SnPd, (010)-oriented film, about 8 Å thick, with Ag for the outermost Pd by PBE -> work function φ 4.3 eV
Mg2GeSiN4 in P2_1 by rev-vdW-DF2 (remark: doubtful: it includes the strain energy of another functional's geometry) -> ΔHf -1.0 eV/atom
TiTaNb2C4 in P4mm by PBEsol -> ΔHf -0.7 eV/atom
TaLuO4 in P2/c, Ir replacing Ta (IrTa), 1 in 4 by PBE (remark: doubtful) -> largest single-site spin moment (m_max) 1.086 μ_B
Ti2VC3 in Immm, (001) surface, 4.5 Å film by LDA -> work function φ 3.7 eV
fluorite CdF2 in Fm-3m, (111) surface, 15.8 Å film by PW91 (remark: doubtful: it includes the strain energy of another functional's geometry) -> surface energy 0.3 J m⁻²
AgGdS2 in R3m by PBE -> ΔHf -1.1 eV/atom
Hg2Cd2SeTe3 in Cm by r2SCAN -> calculated density 6.664 g/cm^3, nearest-neighbor distance averaged over all atoms 2.757 angstrom, a 16.92 angstrom, b-axis lattice constant 4.586 angstrom, unit-cell edge length c 7.883 angstrom, lattice angle β of the conventional cell 117.6 deg